When Hf4 In1 Sc1 in Cmmm is calculated with r²SCAN, the n(Sc 3d) per atom summed over filled states is 1.7, the normalized first moment of the occupied Sc 3d projected density of states about E_F is -1.34 eV, the n(Hf 5d) per atom summed over filled states is 3.0, the normalized first moment of the occupied Hf 5d projected density of states about E_F is -1.61 eV, the n(In 5s) per atom summed over filled states is 1.2 and the normalized first moment of the occupied In 5s projected density of states about E_F is -5.96 eV.

We ran r²SCAN on Ag1 Ba6 In3 in P2_1/m and found that its n(In 5p) per atom summed over filled states is 3.0 and its normalized first moment of the occupied In 5p projected density of states about E_F is -1.08 eV.

We ran r²SCAN on Ba2 Mg1 O12 Te3 in R-3m and found that its n(Ba 5p) per atom summed over filled states is 6.0, its barium 5p band centre (filled states only, valence band top at zero) is -11.58 eV, its n(Te 5s) per atom summed over filled states is 0.7, its tellurium 5s band centre (filled states only, valence band top at zero) is -9.60 eV, its n(Te 5p) per atom summed over filled states is 1.3 and its tellurium 5p band centre (filled states only, valence band top at zero) is -5.66 eV.

We ran r2SCAN+rVV10 on Li2ZnSnTe4 in Pc and found that its n(Zn 3d) per atom summed over filled states is 10, its zinc 3d band centre (filled states only, valence band top at zero) is -6.60 eV, its n(Sn 5s) per atom summed over filled states is 1.4, its tin 5s band centre (filled states only, valence band top at zero) is -7.78 eV, its n(Sn 5p) per atom summed over filled states is 2.2 and its n(Te 5s) per atom summed over filled states is 1.8.

When Br5 Cl1 K2 Mo1 in C2 is calculated with r2SCAN+U+rVV10, the n(K 3p) per atom summed over filled states is 6.0, the potassium 3p band centre (filled states only, valence band top at zero) is -12.30 eV, the n(Mo 4d) per atom summed over filled states is 4.5, the molybdenum 4d band centre (filled states only, valence band top at zero) is -3.03 eV, the n(Br 4p) per atom summed over filled states is 5.4 and the bromine 4p band centre (filled states only, valence band top at zero) is -1.55 eV.

We ran r²SCAN on BaNi5P2 in Immm and found that its n(Ba 5p) per atom summed over filled states is 6.0, its normalized first moment of the occupied Ba 5p projected density of states about E_F is -13.23 eV, its n(Ni 3d) per atom summed over filled states is 8.9, its normalized first moment of the occupied Ni 3d projected density of states about E_F is -2.00 eV, its n(P 3p) per atom summed over filled states is 4.0 and its normalized first moment of the occupied P 3p projected density of states about E_F is -5.15 eV.

When MgZn5 in P6/mmm is calculated with r²SCAN, the n(Zn 3d) per atom summed over filled states is 10 and the normalized first moment of the occupied Zn 3d projected density of states about E_F is -8.14 eV.

We ran r2SCAN+U+rVV10 on Cl12 Mn5 Sr1 in C2/m and found that its n(Mn 3d) per atom summed over filled states is 5.2, its manganese 3d band centre (filled states only, valence band top at zero) is -2.86 eV, its n(Cl 3p) per atom summed over filled states is 5.6 and its chlorine 3p band centre (filled states only, valence band top at zero) is -2.49 eV.

When C10H26Cl2N6NiO8 in P-1 is calculated with r2SCAN+rVV10, the n(C 2p) per atom summed over filled states is 2.4, the carbon 2p band centre (filled states only, valence band top at zero) is -5.72 eV, the n(O 2p) per atom summed over filled states is 4.9, the oxygen 2p band centre (filled states only, valence band top at zero) is -4.58 eV, the n(Cl 3p) per atom summed over filled states is 5.7 and the chlorine 3p band centre (filled states only, valence band top at zero) is -1.68 eV.

We ran r2SCAN+rVV10 on PdH6C4O4 (palladium acetate) in P2_1/m and found that its n(Pd 4d) per atom summed over filled states is 8.6, its palladium 4d band centre (filled states only, valence band top at zero) is -2.88 eV, its n(H 1s) per atom summed over filled states is 0.6, its hydrogen 1s band centre (filled states only, valence band top at zero) is -6.41 eV, its n(C 2p) per atom summed over filled states is 2.5 and its carbon 2p band centre (filled states only, valence band top at zero) is -6.75 eV.

When La6SeCl8 in R-3 is calculated with r2SCAN+rVV10, the n(La 5d) per atom summed over filled states is 2.0, the normalized first moment of the occupied La 5d projected density of states about E_F is -3.17 eV, the n(La 4f) per atom summed over filled states is 0.2, the normalized first moment of the occupied La 4f projected density of states about E_F is -2.24 eV, the n(Se 4p) per atom summed over filled states is 4.3 and the normalized first moment of the occupied Se 4p projected density of states about E_F is -4.64 eV.

We ran r²SCAN on As4 Hf2 Ni1 Pd3 Zr1 in Pm and found that its n(Hf 5d) per atom summed over filled states is 3.0, its normalized first moment of the occupied Hf 5d projected density of states about E_F is -3.22 eV, its n(Zr 4d) per atom summed over filled states is 3.1, its normalized first moment of the occupied Zr 4d projected density of states about E_F is -3.08 eV, its n(Ni 3d) per atom summed over filled states is 8.9 and its normalized first moment of the occupied Ni 3d projected density of states about E_F is -2.05 eV.